Computed values

When Fr2NiF6 (Fm-3m) is calculated with PBEsol, the formation energy is -2.20 eV atom⁻¹. We ran r²SCAN on HfNi6Ge6 (P6/mmm) and found that its formation energy is -0.30 eV atom⁻¹.